formula; symmetry; case; method; remark; result
Al5N4P; #119; neutral vacant P site, 50-atom cell, μi = μi(pure element); MACE-MPA-0 (machine-learned potential); -; defect formation energy 1.2 eV
Sr2Au4AgSn3; #115; neutral vacant Au site (site 1 of 3), 30-atom cell, μi = μi(pure element); r²SCAN+SOC; doubtful: it includes the strain energy of another functional's geometry; defect formation energy 0.7 eV
PdCo2NiGe2(11-20) surface; #156; 4.0 Å thick film; HSE06 hybrid DFT; doubtful: it includes the strain energy of another functional's geometry; surface formation energy 0.9 J/m^2
Sr2SnI6; #12; -; HISS+SOC; -; conduction-band effective mass 0.66 mₑ
Zr3TiO8; Cmmm; -; AM05; -; "computed largest energy gap near the Fermi level 2.571 eV; computed ε(lowest unoccupied) − ε(highest occupied) 2.571 eV"
Rh4NiSi2; #166; neutral Si-on-Ni antisite defect, 28-site supercell; r2SCAN meta-GGA; -; "average outward breathing displacement of the defect's nearest neighbours -0.053 Å; maximum displacement of a host atom from its unrelaxed position 0.060 Å"
As2PS6; #162; -; DFT-LDA; -; N(E) within ~0.4 eV of EF 0.294 states/eV per atom
trigonal BaSi2; #164; Ta-for-Ba substitution, substituted fraction x = 1/9; HSE06 hybrid DFT; -; substitution energy E_sub 3.2 eV
RbAu2PSe4(010) surface; #23; 16.0 Å thick film; GAM; -; E_vac − E_VBM 5.1 eV
LaY5Sb6(010) surface; #12; 19.6 Å thick film; DFT-LDA; -; computed band-gap energy 0.0 eV
TaIrO4; C2/m; (100) surface, 11.9 Å film; r2SCAN meta-GGA; -; E_vac − E_VBM 6.6 eV
LaSb(110) surface; #123; 17.5 Å thick film; r2SCAN meta-GGA; -; "average distance from each atom to its closest neighbor 3.397 Å; slab thickness between the outermost nuclei 15.06 Å; minimum atomic pair distance r_min 3.318 Å"
Ca6Mg2O; #225; -; MACE-MPA-0 (machine-learned potential); without LO-TO splitting; highest phonon wavenumber at q = 0 (without LO–TO splitting) 239 cm^-1
Hf3Co2NiSi3; #156; -; r2SCAN meta-GGA; -; N(E) within ~0.4 eV of EF 0.402 states/eV per atom
V2WFe; #225; -; DFT (PBEsol); -; K0 256 GPa
Zn2HfO4(010) surface; #55; 4.8 Å thick film; r2SCAN meta-GGA; -; "average distance from each atom to its closest neighbor 1.919 Å; slab thickness between the outermost nuclei 2.998 Å; minimum atomic pair distance r_min 1.881 Å"
CaGa2Sn; Pnma; Ge substituting for Sn, 1 in 8; HISS; -; N(E) within ~0.4 eV of EF 0.174 states/eV per atom
YIrSi; #62; neutral Ir-on-Y antisite defect, 24-site supercell; HSE06 hybrid DFT; -; N(E) within ~0.4 eV of EF 0.197 states/eV per atom
Ni2Si; #189; Al-for-Si substitution (11-fold site), substituted fraction x = 1/9; BEEF-vdW; -; N(E) within ~0.4 eV of EF 0.470 states/eV per atom
Zr2NiZn3; -; slab cut parallel to the (10-10) plane, ~9 Å thick, indexed on the ordered crystal's axes; DFT (PBEsol); -; "N(E) within ~0.2 eV of EF 0.930 states/eV per atom; spin polarization near EF 1.65 %; maximum site-projected spin moment 0.381 μ_B"
Ba2MgAl2As4; C2/m; neutral As vacancy (3-fold site), 36-atom cell, from the pure elements; r²SCAN+D3(BJ)-ATM; -; defect formation energy 3.6 eV
anti-ReO3 Cu3N; -; -; DFT-LDA; -; computed ε(lowest unoccupied) − ε(highest occupied) 0.149 eV
ordered In0.5Al0.5P; #122; Cd-for-In substitution, substituted fraction x = 1/8; PET-MAD-S 1.6 (machine-learned potential); -; substitution energy E_sub 0.7 eV
Ir2SnB2; I4/mmm; -; DFT (PBEsol); -; average volume per atom 13 Å3/atom